DFT results

SevenNet-0 (machine-learned potential) run on tetragonal Fe8Zn (space group #139), neutral V_Fe defect (14-fold site), 27-atom cell, Zn-rich finished: defect formation energy = 0.97 eV
PBEsol run on Chevrel-phase Mo6BiSe8, neutral V_Mo defect, 30-atom cell, from the pure elements finished: defect formation energy = 2.25 eV